Calculated properties

Q: What does GGA-PBE give for In2GaAl3N6 in P31m, #157 (under uniaxial strain of -1.2% in the [0001] direction)?
A: The electron band mass is 0.18 mₑ.